ZrRuOsAl (F4̄3m, no. 216) by hybrid DFT (HSE06) → formation energy per atom -0.74 eV atom⁻¹
Ti₂SiWC₄ (P3m1, no. 156) by DFT-PBEsol → formation energy per atom 0.03 eV atom⁻¹